DD-PBE0 on HSE06 geometries predicts that a Fe_i-H_i pair in Si (charge +1, spin 1, about Cs symmetry, nucleus: Si with 4 Si at 2.35 to 2.38 Å and 1 Fe at 2.83 Å, 2.83 Å from the atom with the most spin, mean of 2 alike) has an atomic spin population (Voronoi partitioning) of -0.005 electrons.

DD-PBE0 on HSE06 geometries gives a V_C center in 4H-CSi (4H polytype, charge -1, spin 1/2, on the quasi-cubic site of C, about Cs symmetry, nucleus: Si with 4 C at 1.88 to 1.90 Å, 3.11 Å from the atom with the most spin, mean of 2 alike) an atomic spin population (Voronoi partitioning) of 0.019 electrons.

PBEsol on HSE06 geometries predicts that a F_O-F_i pair in α-quartz O2Si (No. 154) (charge -1, spin 1/2, about C1 symmetry, nucleus: F with 1 Si at 1.74 Å, part of the defect, 2.19 Å from the atom with the most spin) (remark: this charge is never the stable one) has an atomic spin population (Voronoi partitioning) of 0.105 electrons.

HSE gives a H_i-O_i pair in HfO2 (hafnium oxide) (No. 29) (charge 0, spin 1/2, about C1 symmetry, nucleus: Hf with 7 O at 2.02 to 2.24 Å, 2.08 Å from the atom with the most spin) (remark: this charge is never the stable one; the electron may be partly the host's own) an atomic spin population (Voronoi partitioning) of -0.014 electrons, a spin-up minus spin-down s occupation in the atom's PAW sphere of -0.001 electrons, a local p-channel spin population (PAW-sphere projection) of -0.001 electrons and a d-orbital spin population in the atom's PAW sphere of -0.013 electrons.

DD-PBE0 on HSE06 geometries predicts that a V_O center in sinoite (N2OSi2) (charge -1, spin 1/2, about C1 symmetry, nucleus: Si with 3 N at 1.79 to 1.84 Å and 1 Si at 2.38 Å, with the most spin) has an atomic spin population (Voronoi partitioning) of 0.279 electrons.